InGaZnO4 in a low-density amorphous state at 5.24 g/cm³, O atom (bonded to 1 Ga and 3 Zn at 1.95 to 2.12 Å), non-defective cell, melt-quench realization 8
functional: r2SCAN with semicore states
remark: such values missed their lab check; a learned potential made the glass
¹⁷O quadrupole coupling constant (C_Q): -2.63 MHz